With r2SCAN, we obtain for N substituting for O, with H added, near the a-HfO2/a-InGa3Zn2O8 interface (0.6 Å deep in a-InGa3Zn2O8, measured from interface 1) (remark: one site in one model; a metastable level in HSE06; the glass itself may hold the carrier; the passivant doesn't stay bonded at the defect; the same calculation in HSE06 missed its lab check) a (+1/0) charge transition level above the VBM of amorphous InGa3Zn2O8 of 0.44 eV.
With HISS, we obtain for near-interface In_Al in an a-Al2O3/a-InGa3Zn2O8 stack (distance to interface 2 = 0.0 Å, in a-InGa3Zn2O8, O coordination number 4) (remark: one site in one model; a metastable level in HSE06; the same calculation in HSE06 missed its lab check) a (+1/0) charge transition level above the VBM of amorphous InGa3Zn2O8 of 1.45 eV.